Relaxed structures from a DFT study of these cases:
- bis(acetylacetonato)dioxomolybdenum adsorbed on a full inhibitor layer of aniline (bound by aniline → C6H6N* + ½ H2; 2.7 per nm²) on bare W(110)
- the reaction MoO2(acac)2 → MoO(acac)2* + O* (MoO2(acac)2 = bis(acetylacetonato)dioxomolybdenum) at a full inhibitor layer of aniline (bound by aniline → C6H6N* + ½ H2; 2.7 per nm²) on bare W(110)
- the reaction [C6H5N]H* + MoO2(acac)2 → [C6H5N]MoO2(acac)* + Hacac (MoO2(acac)2 = bis(acetylacetonato)dioxomolybdenum) at a full inhibitor layer of aniline (bound by aniline → C6H6N* + ½ H2; 2.7 per nm²) on bare W(110)
- the reaction MoO2(acac)2 → C10H13MoO6* + H* (by C-H scission; MoO2(acac)2 = bis(acetylacetonato)dioxomolybdenum) at a full inhibitor layer of aniline (bound by aniline → C6H6N* + ½ H2; 2.7 per nm²) on bare W(110)
- bis(acetylacetonato)dioxomolybdenum adsorbed on a full inhibitor layer of aniline (bound by aniline → C6H6N* + ½ H2; 2.7 per nm²), less one molecule per cell, on bare W(110)
- the reaction MoO2(acac)2 → C10H13MoO6* + H* (by C-H scission; MoO2(acac)2 = bis(acetylacetonato)dioxomolybdenum) at a full inhibitor layer of aniline (bound by aniline → C6H6N* + ½ H2; 2.7 per nm²), less one molecule per cell, on bare W(110)

They can include metastable forms and reference structures, such as a clean host or a free molecule. Learned potentials proposed many of the starting structures, and made any amorphous part.

A slab (C28H32MoN3O6W84), relaxed in r2SCAN+rVV10 with the first 42 atoms held:
154
Lattice="12.9382 0 0 -5.9863 11.47 0 0 0 27.5" pbc="T T F"
W 3.862 0.273 6
W 11.586 0.819 6
W 6.373 1.365 6
W 1.159 1.912 6
W 8.883 2.458 6
W 3.669 3.004 6
W -1.545 3.55 6
W 6.179 4.096 6
W 0.965 4.643 6
W 8.69 5.189 6
W 3.476 5.735 6
W -1.738 6.281 6
W 5.986 6.827 6
W 0.772 7.374 6
W 8.497 7.92 6
W 3.283 8.466 6
W -1.931 9.012 6
W 5.793 9.558 6
W 0.579 10.104 6
W -4.635 10.651 6
W 3.09 11.197 6
W 0 0 8.235
W 7.724 0.546 8.235
W 2.51 1.092 8.235
W 10.235 1.639 8.235
W 5.021 2.185 8.235
W -0.193 2.731 8.235
W 7.531 3.277 8.235
W 2.317 3.823 8.235
W 10.042 4.37 8.235
W 4.828 4.916 8.235
W -0.386 5.462 8.235
W 7.338 6.008 8.235
W 2.124 6.554 8.235
W -3.09 7.101 8.235
W 4.635 7.647 8.235
W -0.579 8.193 8.235
W 7.145 8.739 8.235
W 1.931 9.285 8.235
W -3.283 9.832 8.235
W 4.441 10.378 8.235
W -0.772 10.924 8.235
W 3.871 0.279 10.446
W -1.55 3.534 10.423
W 3.283 8.44 10.45
W 0.577 10.1 10.443
W 3.118 11.167 10.414
W 11.593 0.831 10.459
W 6.357 1.367 10.462
W 1.153 1.914 10.523
W 8.894 2.458 10.477
W 3.647 3.011 10.482
W 6.208 4.09 10.474
W 0.986 4.641 10.485
W 8.698 5.183 10.484
W 3.464 5.746 10.507
W -1.744 6.3 10.467
W 5.996 6.811 10.475
W 0.756 7.39 10.463
W 8.476 7.923 10.467
W -1.927 9.04 10.475
W 5.803 9.546 10.513
W -4.629 10.662 10.499
W 7.859 0.513 12.594
W 10.258 1.699 12.603
W -0.479 5.423 12.558
W -3.084 7.212 12.647
W 1.959 9.299 12.64
W -3.263 9.848 12.644
W 4.424 10.403 12.575
W 2.634 1.067 12.72
W 5.024 2.176 12.655
W -0.206 2.777 12.677
W 7.499 3.221 12.692
W 10.02 4.36 12.69
W 4.864 4.862 12.652
W 2.032 6.617 12.723
W 4.614 7.605 12.722
W 7.112 8.743 12.671
W -0.68 10.936 12.712
W 12.811 0.021 12.818
W 2.295 3.872 12.814
W 7.342 6.005 12.764
W -0.604 8.274 12.769
O 0.179 6.74 13.941
O 9.286 5.698 13.983
N 6.336 2.188 14.344
N 0.997 3.116 14.401
N 2.664 5.491 14.395
C 6.66 0.794 14.556
C 4.017 5.937 14.612
C -5.066 10.378 14.637
C -3.715 11.051 14.617
C 1.021 1.717 14.659
C 2.442 10.525 14.688
C 8.068 0.481 14.755
C 2.304 1.049 14.832
C 4.99 4.889 14.845
Mo -1.786 6.545 14.783
C 1.451 9.486 14.839
C 0.039 9.896 14.809
C 6.393 5.292 14.902
C 6.763 6.672 14.926
C 4.331 7.322 14.913
C 5.717 7.693 14.897
C -0.365 11.285 14.861
C -0.214 1.062 14.988
H 7.907 9.342 14.989
H 3.459 10.297 15.031
C 6.7 11.124 15.063
H 6.104 2.697 15.196
H 0.71 3.706 15.189
H 2.103 5.398 15.249
H -2.94 10.513 15.17
H 8.696 1.17 15.311
H 11.884 1.661 15.316
H 7.111 4.595 15.325
H -0.649 9.205 15.278
H 4.756 0.116 15.443
H 4.635 4.017 15.385
H 7.71 6.918 15.392
H 3.587 7.962 15.368
H 1.673 8.596 15.419
H 5.955 8.646 15.352
H 5.852 10.625 15.511
H 2.987 1.483 15.558
H 9.713 3.225 15.659
O -1.126 4.844 15.884
O -3.23 6.839 16.227
O -0.611 7.414 16.224
C 9.952 3.577 16.673
C -1.531 3.958 16.71
H 9.33 4.459 16.837
O 1.388 4.378 16.995
H 9.704 2.807 17.402
C -3.157 7.111 17.478
C -0.742 7.481 17.493
C -0.66 3.32 17.59
C 0.741 3.58 17.699
H 7.887 8.018 17.814
H 1.029 8.609 17.845
H 7.879 6.272 17.974
H 1.188 6.866 18.066
C 8.464 7.168 18.19
C -1.965 7.357 18.154
C 0.53 7.722 18.242
H 1.831 1.832 18.256
H -1.082 2.573 18.251
C 1.499 2.762 18.729
H 2.385 3.31 19.047
H -1.994 7.497 19.225
H 8.587 7.278 19.266
H 0.363 7.842 19.31
H 0.888 2.496 19.591

A slab (C28H32MoN3O6W84), relaxed in r2SCAN+rVV10 with the first 42 atoms held:
154
Lattice="12.9382 0 0 -5.9863 11.47 0 0 0 27.5" pbc="T T F"
W 3.862 0.273 6
W 11.586 0.819 6
W 6.373 1.365 6
W 1.159 1.912 6
W 8.883 2.458 6
W 3.669 3.004 6
W -1.545 3.55 6
W 6.179 4.096 6
W 0.965 4.643 6
W 8.69 5.189 6
W 3.476 5.735 6
W -1.738 6.281 6
W 5.986 6.827 6
W 0.772 7.374 6
W 8.497 7.92 6
W 3.283 8.466 6
W -1.931 9.012 6
W 5.793 9.558 6
W 0.579 10.104 6
W -4.635 10.651 6
W 3.09 11.197 6
W 0 0 8.235
W 7.724 0.546 8.235
W 2.51 1.092 8.235
W 10.235 1.639 8.235
W 5.021 2.185 8.235
W -0.193 2.731 8.235
W 7.531 3.277 8.235
W 2.317 3.823 8.235
W 10.042 4.37 8.235
W 4.828 4.916 8.235
W -0.386 5.462 8.235
W 7.338 6.008 8.235
W 2.124 6.554 8.235
W -3.09 7.101 8.235
W 4.635 7.647 8.235
W -0.579 8.193 8.235
W 7.145 8.739 8.235
W 1.931 9.285 8.235
W -3.283 9.832 8.235
W 4.441 10.378 8.235
W -0.772 10.924 8.235
W 3.868 0.262 10.446
W 11.597 0.838 10.444
W -1.565 3.56 10.448
W 3.287 8.453 10.43
W 0.59 10.096 10.438
W 3.121 11.191 10.445
W 6.359 1.356 10.475
W 1.154 1.927 10.473
W 8.88 2.465 10.486
W 3.653 3.009 10.465
W 6.204 4.083 10.458
W 0.977 4.641 10.472
W 8.696 5.205 10.486
W 3.466 5.744 10.488
W -1.742 6.291 10.498
W 5.996 6.83 10.469
W 0.76 7.376 10.467
W 8.477 7.93 10.486
W -1.93 9.003 10.491
W 5.792 9.554 10.503
W -4.634 10.648 10.466
W 7.837 0.493 12.635
W 2.594 1.095 12.629
W -0.134 2.802 12.627
W 4.85 4.832 12.614
W 2.152 6.539 12.628
W 1.961 9.244 12.639
W 4.415 10.386 12.576
W 12.888 0.052 12.672
W 10.307 1.676 12.702
W 5.017 2.148 12.651
W 7.443 3.279 12.701
W 10.054 4.413 12.689
W -0.446 5.45 12.664
W 7.313 6.014 12.693
W 4.633 7.629 12.743
W -0.544 8.26 12.693
W -3.335 9.837 12.681
W -0.72 10.889 12.698
W 2.277 3.841 12.823
W -3.168 7.138 12.823
W 7.1 8.798 12.754
H 8.607 2.005 13.472
O -0.28 6.809 14.162
N 6.186 2.064 14.402
H 11.301 2.268 14.392
N 1.072 2.677 14.401
N 2.631 5.504 14.415
C 6.497 0.655 14.555
C 1.211 1.239 14.577
C 4.014 5.885 14.612
O -3.151 7.311 14.744
C -0.131 9.744 14.733
C 7.864 0.305 14.829
C 2.498 0.631 14.816
O 9.994 4.284 14.77
C 4.934 4.783 14.803
C 6.361 5.072 14.844
C 1.288 9.34 14.848
C -4.632 9.814 14.779
C 2.259 10.383 14.849
C 7.032 10.513 14.846
C -3.422 10.626 14.825
C -0.521 11.148 14.827
C 0.033 0.462 14.855
C 6.844 6.403 14.915
C 4.435 7.246 14.902
C 5.87 7.497 14.851
C 10.357 2.021 14.994
H 0.722 3.176 15.219
H 7.028 4.299 15.22
H 2.033 5.595 15.237
Mo -1.851 5.982 15.151
H -0.837 9.062 15.199
H 3.263 10.16 15.214
H 8.48 1.038 15.319
H 12.15 0.951 15.341
H 5.982 2.537 15.283
H 4.537 3.893 15.281
H -4.526 8.854 15.278
H 6.175 10.041 15.306
H 3.22 1.218 15.374
H 7.789 6.582 15.417
H 3.775 7.913 15.445
H 1.501 8.406 15.355
H 6.182 8.379 15.387
H -2.637 10.156 15.404
H -1.352 11.453 15.439
H 10.407 1.155 15.644
C 9.956 3.205 15.588
O -0.519 4.685 16.127
O -1.069 7.411 16.463
C 9.505 3.418 16.904
O -2.995 5.739 16.898
H 1.644 3.36 17.202
C 0.1 4.838 17.241
H 9.245 2.558 17.507
C 9.458 4.684 17.458
C -0.347 7.262 17.497
H 0.357 9.261 17.642
H 0.063 2.756 17.689
C 0.749 3.6 17.788
C 0.222 6.051 17.916
C -0.118 8.516 18.287
H -1.082 8.928 18.592
H 7.988 5.591 18.694
H 1.046 3.716 18.829
C 8.846 4.922 18.805
H 0.796 6.059 18.833
H 0.502 8.346 19.165
H 8.515 3.997 19.273
H 9.565 5.428 19.452

A slab (C28H32MoN3O6W84, net moment 1.1 μB), relaxed in r2SCAN+rVV10 with the first 42 atoms held:
154
Lattice="12.9382 0 0 -5.9863 11.47 0 0 0 27.5" pbc="T T F"
W 3.862 0.273 6
W 11.586 0.819 6
W 6.373 1.365 6
W 1.159 1.912 6
W 8.883 2.458 6
W 3.669 3.004 6
W -1.545 3.55 6
W 6.179 4.096 6
W 0.965 4.643 6
W 8.69 5.189 6
W 3.476 5.735 6
W -1.738 6.281 6
W 5.986 6.827 6
W 0.772 7.374 6
W 8.497 7.92 6
W 3.283 8.466 6
W -1.931 9.012 6
W 5.793 9.558 6
W 0.579 10.104 6
W -4.635 10.651 6
W 3.09 11.197 6
W 0 0 8.235
W 7.724 0.546 8.235
W 2.51 1.092 8.235
W 10.235 1.639 8.235
W 5.021 2.185 8.235
W -0.193 2.731 8.235
W 7.531 3.277 8.235
W 2.317 3.823 8.235
W 10.042 4.37 8.235
W 4.828 4.916 8.235
W -0.386 5.462 8.235
W 7.338 6.008 8.235
W 2.124 6.554 8.235
W -3.09 7.101 8.235
W 4.635 7.647 8.235
W -0.579 8.193 8.235
W 7.145 8.739 8.235
W 1.931 9.285 8.235
W -3.283 9.832 8.235
W 4.441 10.378 8.235
W -0.772 10.924 8.235
W 3.868 0.262 10.446
W 11.597 0.839 10.443
W -1.565 3.56 10.449
W 3.285 8.452 10.429
W 0.589 10.095 10.439
W 3.12 11.191 10.446
W 6.359 1.357 10.475
W 1.153 1.927 10.472
W 8.88 2.467 10.489
W 3.653 3.009 10.462
W 6.204 4.082 10.459
W 0.977 4.64 10.472
W 8.697 5.206 10.488
W 3.465 5.744 10.489
W -1.743 6.292 10.498
W 5.995 6.83 10.468
W 0.761 7.375 10.466
W 8.475 7.93 10.484
W -1.932 9.004 10.489
W 5.79 9.554 10.501
W -4.635 10.648 10.465
W 7.836 0.489 12.639
W 2.592 1.099 12.622
W -0.135 2.798 12.636
W 4.85 4.83 12.612
W 2.152 6.538 12.636
W 1.962 9.245 12.635
W 4.416 10.384 12.575
W 12.885 0.05 12.668
W 10.306 1.676 12.701
W 5.017 2.146 12.65
W 7.444 3.278 12.701
W 10.063 4.42 12.706
W -0.439 5.442 12.657
W 7.315 6.017 12.687
W 4.635 7.628 12.741
W -0.546 8.248 12.694
W -3.338 9.844 12.681
W -0.72 10.886 12.699
W 2.281 3.838 12.824
W -3.166 7.144 12.846
W 7.102 8.799 12.752
H 8.606 2.003 13.474
O -0.254 6.808 14.143
N 6.179 2.055 14.403
H 11.304 2.263 14.405
N 1.081 2.667 14.405
N 2.641 5.501 14.419
C 6.493 0.647 14.558
C 1.219 1.229 14.581
C 4.025 5.878 14.617
O -3.11 7.324 14.72
C -0.129 9.734 14.733
C 7.861 0.301 14.832
C 2.5 0.613 14.814
O 9.962 4.261 14.774
C 4.944 4.776 14.803
C 6.373 5.062 14.839
C 5.887 7.487 14.842
C 1.291 9.334 14.841
C -4.636 9.803 14.78
C 2.26 10.38 14.845
C 7.029 10.506 14.841
C -3.424 10.608 14.831
C -0.522 11.136 14.828
C 0.037 0.455 14.85
C 6.859 6.391 14.909
C 4.45 7.24 14.898
C 10.355 2 14.988
H 0.735 3.164 15.227
H 7.041 4.287 15.212
H 2.042 5.6 15.241
Mo -1.796 5.925 15.186
H -0.834 9.046 15.195
H 3.264 10.158 15.208
H 12.158 0.948 15.339
H 8.477 1.034 15.321
H 5.984 2.53 15.285
H 4.547 3.882 15.269
H 1.508 8.4 15.349
H -4.531 8.84 15.273
H 6.17 10.037 15.302
H 3.236 1.2 15.354
H 7.81 6.57 15.401
H 3.796 7.907 15.449
H 6.2 8.369 15.377
H -2.641 10.135 15.409
H -1.357 11.437 15.438
H 10.418 1.133 15.637
C 9.945 3.181 15.586
O -0.465 4.647 16.188
O -1.071 7.407 16.482
C 9.504 3.389 16.906
O 9.94 5.712 16.909
H 1.843 3.466 17.143
C 0.236 4.871 17.237
H 9.258 2.527 17.512
C 9.457 4.657 17.463
C -0.281 7.293 17.469
H 0.36 9.316 17.576
H 0.328 2.805 17.749
C 0.977 3.682 17.778
C 0.366 6.112 17.863
C -0.062 8.559 18.245
H -1.027 8.939 18.586
H 7.973 5.541 18.697
H 0.998 6.162 18.739
H 1.332 3.846 18.794
C 8.839 4.884 18.811
H 0.6 8.419 19.097
H 8.519 3.954 19.278
H 9.549 5.399 19.461
